r²SCAN+rVV10 predicts that the reaction O-H* + MoOF4 → O-MoOF3* + HF on methylated amorphous SiO<sub>2</sub> as a model for SiOCH, with 2.8 Si–CH<sub>3</sub> nm⁻² and 1.4 OH nm⁻² (1.45 nm² supercell) (remark: one patch of a glass that a learned potential made; the slab may have a lower form) has a length of the new Mo-O bond in the product of 1.85 angstrom.

r²SCAN+rVV10 gives the reaction O-H* + MoCp2H2 → O-MoH2(C5H5)* + CpH (MoCp2H2 = bis(cyclopentadienyl)dihydridomolybdenum) on TiN(111) capped by 1 ML O in the next-layer N positions, with one in three O bearing H (0.93 nm² supercell) a length of the new Mo-O bond in the product of 2.35 angstrom.

r²SCAN+rVV10 predicts that the reaction O-MoO2Cl* + H2O → O-MoO2(OH)* + HCl (co-reactant's ligand exchange; following O-H* + MoO2Cl2 → O-MoO2Cl* + HCl; the grafted Mo is bonded to one O and one OH of the surface) on amorphous InGaZnO<sub>4</sub> surface bearing 6.9 OH groups per nm² (1.16 nm² surface cell) (remark: one patch of a glass that a learned potential made) has a Mo-O bond length of the newly formed bond in the product of 1.94 angstrom.

r²SCAN+rVV10 predicts that the reaction O-H* + MoOCl4 → O-MoOCl3* + HCl (first ligand exchange) on hydroxylated m-HfO<sub>2</sub>(-111) with 2.3 terminal and 2.3 bridging OH groups per nm² (1.31 nm² surface cell) has a Mo-O bond length of the newly formed bond in the product of 1.75 angstrom.